DFT results

## TeS2 in P63/mmc
HSE06+D3(BJ) results
formation energy: 0.3 eV per atom

## Ta3Ga4 in Immm
BEEF-vdW results
formation energy: 0.0 eV per atom

## Cu3AsSe4 in Pmn21
PET-MAD-S 1.6 (machine-learned potential) results
formation energy: -0.2 eV per atom
measured: Cu3AsSe4 (I-42m): formation enthalpy = -157.2 kJ/mol (298 K, EMF)

## TiZr5N5 in C2/m
DFT-LDA results
remark: doubtful: it includes the strain energy of another functional's geometry
formation energy: -2.2 eV per atom

## double perovskite Sr2CoNbO6 in Fm-3m
HSE06 hybrid DFT results
formation energy: -2.7 eV per atom

## Sc4Ti2N in I4/mmm
DFT (PBEsol) results
formation energy: -0.2 eV per atom

## ordered In0.8Al0.2P0.8As0.2 in R3m
HSE06 hybrid DFT results
formation energy: -0.4 eV per atom

## Ga6AlPSb6 in Imm2
SevenNet-0 (machine-learned potential) results
formation energy: -0.2 eV per atom